crystal; system; functional; remark; reacting H···C separation at the transition state [Å]; reacting Ru···O separation at the transition state [Å]; reacting O···H separation at the transition state [Å]; reacting Ru···C separation at the transition state [Å]
methylated amorphous SiO2 with 2.8 Si-CH3/nm² and 1.4 OH/nm² (model of SiOCH); "reaction O-H* + Ru(cymene)(chd) → O-Ru(chd)(cymene·H)* (Ru(cymene)(chd) = (1,3-cyclohexadiene)(p-cymene)ruthenium) at a full inhibitor layer of acetic acid (bound by AcOH + OH* → C2H3O2* + H2O; 0.7 per nm²), 1.45 nm² supercell"; r2SCAN+rVV10; "an unconfirmed saddle; one patch of a glass that a learned potential made; the slab may have a lower form"; 1.28; 2.06; 1.36; 3.25